DFT results

PBEsol on HSE06 geometries gives hafnium at the aluminum position neighboring silicon at the aluminum position in θ-Al$_2$O$_3$ (charge -1, spin 1/2, on the Al site with 4 O at a mean 1.77 Å and the Al site with 6 O at a mean 1.93 Å, about Cs symmetry, nucleus: Al with 6 O at 1.78 to 1.98 Å, 3.08 Å from the atom with the most spin, mean of 2 alike) (remark: the isotropic part lacks core polarization) an isotropic component of the aluminum-27 hyperfine interaction of 55.4 MHz and an axial part b of the aluminum-27 hyperfine interaction (A∥ = A$_{iso}$ + 2b) of 1.62 MHz.
r2SCAN on HSE06 geometries gives sulfur at the nitrogen position neighboring an aluminum vacancy defect in Al1 N1 (charge -1, spin 1/2, about C1 symmetry, nucleus: Al with 4 N at 1.87 to 1.90 Å, 1.87 Å from the atom with the most spin) (remark: the isotropic part lacks core polarization) an isotropic component of the aluminum-27 hyperfine interaction of -30.1 MHz and an axial part b of the aluminum-27 hyperfine interaction (A∥ = A$_{iso}$ + 2b) of 1.03 MHz.